Computed values

Calculations on orthorhombic WTaB3 (space group Cmcm) with GGA-PBEsol yield an E_form of -0.61 eV per atom.
With HSE, we obtain for trigonal SnAs2O6 (space group P-31m) an E_form of -1.21 eV per atom.
Calculations on hexagonal LuCaNaH6 (space group P-6) with r²SCAN yield an E_form of -0.61 eV per atom.
Calculations on YSeS (space group P4/nmm) with GGA-PBE yield an E_form of -1.67 eV per atom.